Calculated properties

With r2SCAN meta-GGA, we obtain for neutral antisite Ag on the Sn sublattice in Ag2SnSiTe4 in Fmm2, orthorhombic (32-atom cell) an average outward displacement of the defect's nearest neighbors of 0.013 Å and a largest displacement of a host atom of 0.288 Å.
Calculations on a neutral Ir vacancy in IrRhNiAl3 in P3m1 (36-atom cell) with r2SCAN meta-GGA yield an average outward displacement of the defect's nearest neighbors of -0.028 Å and a largest displacement of a host atom of 0.097 Å.
With r2SCAN meta-GGA, we obtain for a neutral vanadium vacancy in TaVB3 in Cmcm, orthorhombic (50-atom cell) an average outward displacement of the defect's nearest neighbors of -0.014 Å and a largest displacement of a host atom of 0.068 Å.
With r2SCAN meta-GGA, we obtain for a neutral P vacancy (site 3 of 6) in In6AlP6Sb in R3m, rhombohedral (42-atom cell) an average outward displacement of the defect's nearest neighbors of -0.411 Å and a largest displacement of a host atom of 2.137 Å.
With r2SCAN meta-GGA, we obtain for a neutral Nb vacancy (site 1 of 2) in edgarite (Nb3FeS6) (40-atom cell) an average outward displacement of the defect's nearest neighbors of -0.010 Å and a largest displacement of a host atom of 0.134 Å.
With r2SCAN meta-GGA, we obtain for neutral antisite Mg on the Cu sublattice in Ca2Mg2CuP3 in P6_3/mmc, hexagonal (48-atom cell) an average outward displacement of the defect's nearest neighbors of 0.081 Å and a largest displacement of a host atom of 0.128 Å.
With r2SCAN meta-GGA, we obtain for a neutral Si vacancy (site 2 of 6) in ordered Sn0.3Ge0.1Si0.6 in Cm, monoclinic (30-atom cell) (remark: doubtful: a label or description may not fit the structure that was computed) an average outward displacement of the defect's nearest neighbors of -0.585 Å and a largest displacement of a host atom of 2.157 Å.
Calculations on neutral antisite Ga on the Sc sublattice (next to 4 Cu, 1 Ga, 3 Ru and 6 Sc) in Sc4RuCu2Ga in R-3m, rhombohedral (32-atom cell) with r2SCAN meta-GGA yield an average outward displacement of the defect's nearest neighbors of -0.052 Å and a largest displacement of a host atom of 0.161 Å.
Calculations on a neutral Pt vacancy (site 2 of 4) in Pt7Cu4 in P-1 (33-atom cell) with r2SCAN meta-GGA yield an average outward displacement of the defect's nearest neighbors of -0.049 Å and a largest displacement of a host atom of 0.078 Å.
Calculations on a neutral Cu vacancy (next to 4 In and 8 Ni) in Ni5Cu3In4 in P2/m, monoclinic (24-atom cell) with r2SCAN meta-GGA yield an average outward displacement of the defect's nearest neighbors of 0.017 Å and a largest displacement of a host atom of 0.138 Å.
With r2SCAN meta-GGA, we obtain for neutral antisite Sb on the Se sublattice (site 1 of 2) in Y6Ge2SbSe3 in P-1, triclinic (36-atom cell) an average outward displacement of the defect's nearest neighbors of 0.040 Å and a largest displacement of a host atom of 0.055 Å.
Calculations on a neutral Ni vacancy in Rb2CdNiF6 in Fm-3m, cubic (40-atom cell) with GGA-PBEsol (remark: not the ground state) yield an average outward displacement of the defect's nearest neighbors of 0.195 Å and a largest displacement of a host atom of 0.195 Å.
With r2SCAN meta-GGA, we obtain for a neutral Ca-on-Mg antisite in CaMgIn in Pnma (24-atom cell) an average outward displacement of the defect's nearest neighbors of 0.126 Å and a largest displacement of a host atom of 0.175 Å.
Calculations on a neutral Zr vacancy in ScAgZrSe4 in Imma, orthorhombic (28-atom cell) with r2SCAN meta-GGA yield an average outward displacement of the defect's nearest neighbors of 0.019 Å and a largest displacement of a host atom of 0.229 Å.
Calculations on a neutral Se vacancy (next to 1 Mo and 2 Ta) in TaMo2ReSe8 in Pmm2, orthorhombic (24-atom cell) with r²SCAN+rVV10 yield an average outward displacement of the defect's nearest neighbors of -0.125 Å and a largest displacement of a host atom of 0.169 Å.
With r2SCAN meta-GGA, we obtain for a neutral Ga vacancy in SrZn3Ga2 in P6/mmm (36-atom cell) an average outward displacement of the defect's nearest neighbors of -0.067 Å and a largest displacement of a host atom of 0.073 Å.